First-principles data

compound, space group, case, method, work function [eV], experiment
TiGeSi, No. 15, "(001) surface plane, 6.5 Å thick", GGA-PBE, 3.9, -
NiSi, No. 59, "(100) surface plane, 4.4 Å thick", GGA-PBEsol, 4.7, NiSi (Pnma): work function = 4.82 eV
HfTiSi4, Amm2, "(010) surface, 5.4 Å film", GGA-PBE, 4.6, -
WVS4, No. 59, "two-dimensional (2D) nanosheet, 1 layer thick", PBE+SOC, 5.8, -
Rh, -, "thin (311)-oriented layer, ca. 11 Å thick, outermost rhodium exchanged for ruthenium", r²SCAN, 4.7, -
RhCuAl2, P4/mmm, "(110) surface, 8.4 Å film", LDA, 4.8, -
TiSi, -, "thin (100)-oriented layer, ca. 10 Å thick, outermost silicon exchanged for aluminum", LDA, 3.6, -
AuCuAl4, No. 97, "(100) surface plane, 9.2 Å thick", GGA-PBEsol, 4.2, -
Bi2InSbTe6, -, "neutral tellurium vacancy (site 4 of 6) in a sheet, 20 atoms/cell", GGA-PBEsol, 4.5, -
W2MoSi6, No. 21, "(001) surface plane, 13.3 Å thick", GGA-PBE, 4.3, -
Pt, -, "(001) surface plane, 11.9 Å thick", PBE+rVV10L, 5.8, Pt (Fm-3m): work function = 5.4 eV (approximate)
PdNiGeSi, Pmc21, "(010) surface, 17.8 Å film", r²SCAN, 4.2, -